DFT results

rhombohedral C3 Ge1 Sn1 Zr3 (R3m) by PET-MAD-S 1.6 (machine-learned potential) -> VRH shear modulus G 41.17 GPa, Hill Young's modulus EH 107.9 GPa, max. Γ phonon freq. (computed cell) 585.3 1/cm
CaCd3C4O12 (P-1) by MACE-MPA-0 (machine-learned potential) -> VRH shear modulus G 27.14 GPa, Hill Young's modulus EH 73.01 GPa, max. Γ phonon freq. (computed cell) 1479 1/cm, ν_VRH 0.345, polycrystalline longitudinal elastic wave velocity vl 5.297 km s⁻¹, vt (polycrystal) 2.576 km s⁻¹